Simulation summary

Mg2CoGe (space group P63/mmc); r²SCAN; unscreened Drude ħω_p: 4.21 eV; smallest principal value of unscreened ħω_p: 0.82 eV; lowest bulk plasmon energy: 15.69 eV; absorptance averaged over the solar spectrum in the opaque limit: 46 %; light transmittance τv of a 10 nm layer: 31 %; energy width ΔE of the hyperbolic window: 0.22 eV
Heusler Co2FeGe; r²SCAN; unscreened Drude ħω_p: 5.92 eV; lowest bulk plasmon energy: 1.22 eV; extent of the optically clear region above the plasmon energy: 0.08 eV; absorptance averaged over the solar spectrum in the opaque limit: 42 %; light transmittance τv of a 10 nm layer: 13 %; mean imaginary part of the interband dielectric function from 800 to 2500 nm: 3.3
SrAu4Al2 (space group I4/mmm, #139); r²SCAN; unscreened Drude ħω_p: 5.52 eV; smallest principal value of unscreened ħω_p: 4.95 eV; lowest bulk plasmon energy: 10.71 eV; plasmonic figure of merit −ε′/ε″ at 633 nm: 0.56; absorptance averaged over the solar spectrum in the opaque limit: 32 %; light transmittance τv of a 10 nm layer: 23 %
BaAg2Ga (space group P63/mmc); r²SCAN; unscreened Drude ħω_p: 4.97 eV; smallest principal value of unscreened ħω_p: 1.92 eV; lowest bulk plasmon energy: 2.94 eV; extent of the optically clear region above the plasmon energy: 0.00 eV; plasmonic figure of merit −ε′/ε″ at 633 nm: 0.55; absorptance averaged over the solar spectrum in the opaque limit: 36 %
Nb2Ru5GaSi2 (space group P4/mbm); r²SCAN; unscreened Drude ħω_p: 2.99 eV; smallest principal value of unscreened ħω_p: 1.48 eV; lowest bulk plasmon energy: 22.08 eV; absorptance averaged over the solar spectrum in the opaque limit: 45 %; light transmittance τv of a 10 nm layer: 20 %; energy width ΔE of the hyperbolic window: 0.23 eV
BaSrAuIn (space group Amm2); r²SCAN; unscreened Drude ħω_p: 3.34 eV; smallest principal value of unscreened ħω_p: 2.14 eV; lowest bulk plasmon energy: 8.33 eV; plasmonic figure of merit −ε′/ε″ at 633 nm: 0.59; absorptance averaged over the solar spectrum in the opaque limit: 44 %; light transmittance τv of a 10 nm layer: 49 %
Sr2Au3Zn4Ga (space group P-4m2); r²SCAN; unscreened Drude ħω_p: 5.05 eV; smallest principal value of unscreened ħω_p: 3.48 eV; lowest bulk plasmon energy: 10.80 eV; plasmonic figure of merit −ε′/ε″ at 633 nm: 0.86; absorptance averaged over the solar spectrum in the opaque limit: 27 %; light transmittance τv of a 10 nm layer: 25 %
Ca2MgIn2 (space group P4/mbm, #127); r²SCAN; unscreened Drude ħω_p: 4.64 eV; smallest principal value of unscreened ħω_p: 4.00 eV; lowest bulk plasmon energy: 10.78 eV; plasmonic figure of merit −ε′/ε″ at 633 nm: 1.3; absorptance averaged over the solar spectrum in the opaque limit: 34 %; light transmittance τv of a 10 nm layer: 49 %